First-principles data

CrTi$_4$C$_5$ in R-3m, #166
functional: r²SCAN
shortest Cr–C distance: 2.09 Å
shortest Ti–C distance: 2.15 Å

InAuNb$_2$ in I4/mmm, #139
functional: r²SCAN
avg. Bader charge (Nb): 0.69 e
avg. Bader charge (Au): -1.38 e
avg. Bader charge (In): 0.01 e

La2Pt4Al3 in Cmce
functional: r²SCAN
average atomic basin volume of lanthanum from Bader analysis: 19.9 Å3
average atomic basin volume of platinum from Bader analysis: 27.4 Å3
average atomic basin volume of aluminum from Bader analysis: 7.5 Å3

Al$_3$Ga$_4$AuLa$_2$ in P-4m2, #115
functional: r²SCAN
imaginary dielectric function ε$_2$ (interband only) at 0.5 eV: 73
imaginary dielectric function ε$_2$ (interband only) at 0.75 eV: 51
imaginary dielectric function ε$_2$ (interband only) at 1 eV: 41
imaginary dielectric function ε$_2$ (interband only) at 1.25 eV: 38
imaginary dielectric function ε$_2$ (interband only) at 1.5 eV: 35
imaginary dielectric function ε$_2$ (interband only) at 2 eV: 31

Fe$_2$Na$_3$Se$_4$ in Pnma, #62
functional: r²SCAN
effective mass of electrons: 8.10 m_0

CaZrP in P4/nmm
functional: r²SCAN
formation energy from the elements: -1.07 eV/atom

VScNaF$_6$ in P4$_2$nm, #102
functional: r2SCAN+U
effective mass of electrons: 9.90 m_0

PdNi$_2$Nb$_8$Sb$_4$ in I-42m, #121
functional: r²SCAN
D(E$_F$): 0.69 per eV per atom